First-principles data

| formula | space group | case | method | remark | result |
|---|---|---|---|---|---|
| Mo/o-HfO2/Mo stack in short circuit ((001)-oriented Pca2_1 film, (110)-oriented metal) | - | 8 cation planes thick, bcc Mo strained to fit the film, abrupt single-domain model, polarization counted from cubic fluorite, with 1/2 H added for each outermost cation at its top interface, polarized toward the top interface | PBEsol on r2SCAN+rVV10 geometries | not checked against measurements; includes any change in the interface's reconstruction | hydrogenation energy of the interface relative to the stoichiometric one, referenced to H2 at 0 K, uncorrected -0.73 eV per H added |
| [Ga(C6H5N3)2(H2O)4]³⁺ complex in water | - | octahedral, singlet, ligand bound by 2 ring N, protonated at ring N ×2; ligand, in any protonation state: benzotriazole | ωB97M-V/SMD//B3LYP-D4 with no outer waters | - | IAO net charge q(Ga) 1.31 e; mean intrinsic atomic orbital charge per benzotriazole ligand 0.35 e; mean q_IAO per H₂O ligand 0.25 e; max q_IAO(H) 0.456 e |
| Si(100)-(2×1), with one F on each dimer atom | - | etch step F(g) → F (on the site's own Si), with the surface's Ge-Si (the named bond) parted (the first reaction of F• near the Si-Ge back bond of (*Ge)2(*SiF)SiF; Ge in place of two of the site's Si neighbours), 1.18 nm² cell | RPBE//r2SCAN+rVV10 | r2SCAN+rVV10 missed its lab check on barriers; a barrierless path may exist; a lower path may exist; another bond may react more easily; its electronic state is in doubt; semilocal DFT tends to lower or remove radicals' barriers; the etchant has already bound at the start; the path was followed in a higher electronic state; the saddle covers only part of the step; the saddle may be that of another motion | energy barrier for the back reaction 1.22 eV |
| amorphous InGaZnO_x (In/Ga/Zn molar ratio 1/4/1) | - | O atom (neighbours Ga at 1.85 Å (which has 5 O), Ga at 1.86 Å (4 O), Zn at 2.05 Å (5 O), Ga at 2.07 Å (6 O)), defect-free, quenched sample 7, 1 eV broadening, energy scale calibrated to ZnO's measured peak | r2SCAN with half a core hole | such values missed their lab check; a learned potential made the glass | X-ray absorption peak energy Ep (O K edge, 5th of 5 peaks) 547.2 eV |
| the reaction AlCl3* → AlCl2* + Cl* on Al-terminated γ-TiAl(110) precovered with 4.4 N(CH3)2 per nm² | - | 1.37 nm² cell | RPBE//rev-vdW-DF2 | the saddle has no imaginary mode on a rigid slab; the layer rearranges into a higher form than its reference, and a lower one may exist; any barrier to entering the layer is left out | saddle-point energy with respect to the gaseous reactant 1.12 eV |
| gaseous trifluoroacetic acid (CF3COOH) | - | O atom (bonded to C), isolated molecule | all-electron r2SCAN ΔSCF on r2SCAN+rVV10 geometries | - | O 1s XPS peak shift in binding energy, referenced to O with 2 bonded H neighbours in H2O vapour -0.49 eV |
| hafnium zirconate (HfZrO4) | No. 7 | complex formed by Al incorporated on the Hf sublattice and C incorporated on the O sublattice, polar orthorhombic phase, Hf and Zr in alternate (001) planes, charge +3, at a 3-fold site of O, C1 symmetry, atom: the defect's C, with 2 O and 1 Al as neighbours | r2SCAN | - | highest single-atom vibrational wavenumber with all other atoms frozen 1137 cm^-1; middle principal Einstein frequency of the atom with the rest of the lattice held fixed 1063 cm^-1; lowest principal Einstein frequency of the atom with the rest of the lattice held fixed 517 cm^-1 |
| zincblende boron monophosphide | No. 216 | F incorporated on the P sublattice, charge -1, 1 unpaired electron, F relaxed off the site, no free-carrier scattering, 1e20 defects/cm³, 300 K, relaxation-time approximation | HSE06 (partly with r2SCAN force constants) + T-matrix and Boltzmann transport | the same calculation in r2SCAN missed its lab check on dopants that give free carriers; leaves out scattering by the defect's spin or reorientation; from a small supercell, whose images affect the defect strongly | cut-off frequency below which phonon modes account for 50% of the lattice heat conduction 2.9 THz; phonon mean free path (MFP) at which cumulative κ reaches 50% of the total 870 nm |
| amorphous InGaZnO_x (In/Ga/Zn molar ratio 5/1/6) | - | O atom (bonded to 3 In and 1 Ga; 3.04 Å from the defect) at an O vacancy (charge +2; the missing O was bonded to 3 In; nearest metals In at 2.1 Å, In at 2.3 Å, In at 2.4 Å, In at 3.0 Å and In at 3.2 Å) | r2SCAN | not checked against measurements; a learned potential made the glass; without the cell's charged background, about 0.2 eV higher per unit of positive charge; with the core hole its sign may differ | initial-state ΔBE(O 1s) vs. the O mean in the defect-free film 0.17 eV; initial-state O 1s core-level binding energy shift relative to the same atom in the defect-free structure -0.23 eV |
| gallium(III) antimonide (GaSb) | No. 216 | Si_Ga substitutional defect at a 30° Shockley partial with Sb core, Burgers vector 1/6⟨112⟩, line along ⟨110⟩, glide plane (111), core structure: glide set, with its core atoms paired along the line, one defect per 17.3 Å of line | r2SCAN | - | shortest interatomic distance from Si in the bulk crystal (charge state +1) 2.63 angstrom; Lowdin charge of Si, bulk defect in charge state +1 0.02 e |
| amorphous InZnO_x (In/Zn = 2/1) | - | Zn atom (bonded to 4 O at 2.01 to 2.08 Å), defect-free, quenched sample 5 | r2SCAN | such values missed their lab check; a learned potential made the glass | nuclear quadrupole coupling constant C_Q of ⁶⁷Zn 19.4 MHz; asymmetry ηQ of the quadrupole coupling tensor 0.40 |
| amorphous InGaO_x (In/Ga = 1/2) | - | O atom (bonded to 1 In and 2 Ga; 3.93 Å from the defect) at an O vacancy holding one H (charge -1; as H on metal; the missing O was bonded to 2 In and 1 Ga; nearest metals In at 1.9 Å, In at 1.9 Å, Ga at 1.9 Å, In at 3.3 Å and Ga at 3.5 Å) | HSE06 on r2SCAN geometries | such values missed their lab check; a learned potential made the glass; metals trap two of the electrons, and in HSE06 such forms are almost never as stable as charge +1 | ¹⁷O quadrupolar coupling constant C_Q 4.80 MHz |